Simulation summary

[r2SCAN on HSE06 geometries] h-BN (space group P63/mmc), complex of a B-on-N antisite and Al substituting for B (BN–AlB), at the measured lattice, charge +3, spin 1/2, about Cs symmetry, nucleus: B with 3 N at 1.56 to 1.57 Å and 1 Al at 2.13 Å, part of the defect and with the most spin (remark: in a test radical the isotropic part was over 25% off the all-electron value): ¹¹B Fermi contact term A_iso = 180 MHz, axial part b of the boron-11 hyperfine tensor (where A∥ = a + 2b) = 35.2 MHz